Crystal  Case  Method  Remark  Change in vacuum level on surface modification, aligned to the potential in the slab interior [eV]
bare buckled-dimer Ge(100), p(2×2) cell, following sulfur adsorption to 6.3 × 10¹⁴ cm⁻²  lateral cell area of 1.28 nm²  rev-vdW-DF2//r2SCAN+rVV10  a rebuilt layer, which a real surface needn't reach; r2SCAN+rVV10 missed its lab check on level shifts  0.85